Calculated properties

bimolecular oxidative-addition reaction between Pt(CH₃)₂(g) and HBr(g) producing PtH(CH₃)₂Br(g) by ωB97X-D3(BJ) (remark: the path may end in a higher isomer of the product) → reaction entropy change ΔS at 298 K and a pressure of 1 bar -133.4 J/(mol K), zero-point energy correction to the reaction enthalpy 13.5 kJ/mol
amorphous indium gallium zinc oxide with an atomic ratio of In:Ga:Zn = 5:1:6, Zn atom (bonded to 5 O at 2.00 to 2.17 Å), undefected host, quenched structure no. 5 by r2SCAN (remark: such values missed their lab check; a learned potential made the glass; the sign means little, as η is near 1) → ⁶⁷Zn quadrupolar coupling constant C_Q 21.0 MHz, electric field gradient asymmetry parameter 0.94
ligand redistribution BCl(CH₃)₂(g) + Al(CH₃)₃(g) → B(CH₃)₃(g) + Al(CH₃)₂Cl(g) by r2SCAN-D4//ωB97X-D3(BJ) (remark: not checked against measurements) → enthalpy of reaction at 298 K -77.1 kJ/mol
homogeneous gas reaction SiH(CH₃)₃ + SiF₂ → CH₃SiH(CH₃)SiF₂CH₃ (bond insertion) by CCSD(T)//ωB97X-D3(BJ) → enthalpy of reaction at 298 K -132.9 kJ/mol
InGaZnO4 (P2/m), Mg on Zn's site next to a vacancy of In, with its cations ordered, on the In site with 6 O neighbours at a mean 2.19 Å, net spin 1 μB at charge 0 and 2 μB at charge -1, in a metastable form at charge 0 by HSE06 + one-dimensional multiphonon theory (remark: the same atoms are lower as another defect; may be a broken-symmetry spin state; the pair isn't bound at some charges; depends on the cell's size; from an extrapolated curve; near or past the s-wave limit, so it only shows fast capture; such values missed their lab check badly, and real capture can be far faster) → direct non-radiative multiphonon capture cross-section for holes at room temperature, defect initially in charge state -1 2.2e-13 cm², direct non-radiative multiphonon capture cross-section for holes at 150 K, defect initially in charge state -1 4.5e-13 cm², direct non-radiative multiphonon capture cross-section for holes at 450 K, defect initially in charge state -1 1.5e-13 cm², direct multiphonon rate coefficient for hole capture at room temperature into the defect with initial charge q = -1 1.8e-06 cm³/s, E_a of the hole-capture cross-section σ_p(T) around 300 K (initial charge state q = -1) -0.03 eV
amorphous In-Ga-Zn oxide (In:Ga:Zn = 3:1:1), Zn atom (bonded to 3 O; to 4 O without the defect; 2.29 Å from the defect) at an O vacancy holding one H (charge -1; as H on metal; the missing O was bonded to 2 In and 2 Zn; nearest metals Zn at 1.9 Å, In at 2.2 Å, In at 2.3 Å, Zn at 2.3 Å and Zn at 3.0 Å) by r2SCAN (remark: such values missed their lab check; a learned potential made the glass; it may ionize in a larger cell; metals trap two of the electrons, and in HSE06 such forms are almost never as stable as charge +1) → ⁶⁷Zn quadrupolar coupling constant C_Q 44.8 MHz, electric field gradient asymmetry parameter 0.29
interstitial oxygen near the SiO₂/Si(111) heterointerface, z = 5.6 Å into a-SiO₂ (z = 0 at interface 2), nearest bonded atoms 2 Si at q = 0 and 2 Si at q = -2 by HSE06 (remark: one site in one model; one charge is only metastable; the defect moves or rebonds away from this site; its depth differs with its charge; this method missed its lab check) → ε(-1/-2) − E_VBM, Si -0.14 eV, (-1/-2) charge transition level below the CBM of Si 1.26 eV, E_t − E_v (-1/-2), a-SiO₂ 3.42 eV, E_CBM(a-SiO₂) − ε(-1/-2) 4.05 eV
amorphous indium gallium zinc oxide with an atomic ratio of In:Ga:Zn = 1:4:1, O atom (bonded to 3 Ga; 3.63 Å from the defect) at an O vacancy (charge 0; the missing O was bonded to 1 In, 1 Ga and 2 Zn; nearest metals Zn at 1.7 Å, In at 1.7 Å, Zn at 1.8 Å, Ga at 2.4 Å and Ga at 3.6 Å) by LAK on r2SCAN geometries (remark: such values missed their lab check; a learned potential made the glass) → nuclear quadrupole coupling constant C_Q of ¹⁷O 5.98 MHz
ZrSiO₄ (I4₁/amd), point defect Clᵢ by HSE06 (remark: a lower state may be missing; the host's gap may be too narrow; this method missed its lab check) → E(+4/+3) - E_VBM 0.47 eV, E_CBM - E(+4/+3) 5.98 eV, E(+3/+1) - E_VBM 1.67 eV, E_CBM - E(+3/+1) 4.79 eV, E(+1/-1) - E_VBM 2.60 eV, E_CBM - E(+1/-1) 3.86 eV
diamond cubic Si, Pt_Si-Sb_Si associate, charge 0, spin 1/2, about Cs symmetry, nucleus: Si with 1 Pt at 2.33 Å and 3 Si at 2.33 to 2.36 Å, 2.33 Å from the atom with the most spin by PBEsol on HSE06 geometries (remark: the isotropic part lacks core polarization) → isotropic hyperfine interaction with the ²⁹Si nucleus -63.4 MHz, A_dip(²⁹Si) (A∥ = A_iso + 2A_dip) -18.9 MHz
sapphire (Al₂O₃), Zr_Al-Zr_Al associate, most favourable atomic arrangement for each defect charge by r2SCAN (remark: the spin is unsure; not checked against measurements) → E(+1/0) - E_VBM 4.79 eV, pressure coefficient of the (+1/0) charge transition level with respect to the valence band edge 6 meV/GPa, pressure coefficient of E_C − ε(+1/0) 44 meV/GPa
clean adatom-covered Ge(111)-(2×2) surface, reaction B(CH3)3(g) → B(CH3)2* + CH3* (dissociative adsorption; B(CH3)2 goes to the Ge rest atom and CH3 to the Ge adatom) at an adatom and the nearest rest atom (bare Ge and bare Ge), 1.66 nm² surface cell by RPBE//r2SCAN+rVV10 (remark: not checked against measurements) → precursor-state adsorption energy before reaction (negative = bound) 0.40 eV, energy of the product relative to the separated reactants 0.29 eV, reaction energy relative to the separated reactants, product at the best site found 0.20 eV
a-InGaO (In:Ga = 1:2), O atom (bonded to 3 In; to 3 In and 1 Ga without the defect; 2.27 Å from the defect) at an O vacancy (charge 0; the missing O was bonded to 3 In and 1 Ga; nearest metals Ga at 1.8 Å, In at 2.0 Å, In at 2.0 Å, In at 2.8 Å and In at 3.6 Å) by HSE06 on r2SCAN geometries (remark: such values missed their lab check; a learned potential made the glass) → nuclear quadrupole coupling constant C_Q of ¹⁷O 3.59 MHz
Mn-doped Σ3 (110) twist grain boundary of bcc Mo, substitutional (Mo replaced), solute loading 2.37 atoms per nm² by LDA (remark: the functionals differ on the solute's moment) → moment on the Mn solute atom 2.00 Bohr magnetons
NbC (Fm3̄m), migration of the manganese interstitial by RPBE on r2SCAN geometries → m_Mn, lowest-energy state 0.95 Bohr magnetons
bare Rh(100) following chlorine adsorption, 13.9 × 10¹⁴ cm⁻² Cl added, reaction HCl(g) → Cl(surface) + 1/2 H2(g), 1.15 nm² surface cell by rev-vdW-DF2//r2SCAN+rVV10 (remark: r2SCAN+rVV10 missed its lab check; a rebuilt layer, which a real surface needn't reach; r2SCAN+rVV10's magnetism here may be an artefact) → average ΔE of reaction over the coverage range from zero to the present coverage -0.58 eV